First-principles data

* Rb<sub>2</sub>FePu<sub>3</sub>O<sub>12</sub> (C2/m): r²SCAN+U formation energy -2.31 eV/atom
* CrFeNi2 (P4/mmm): r²SCAN width of hyperbolic range 0.00 eV, mean interband ε2 from 800 to 2500 nm 42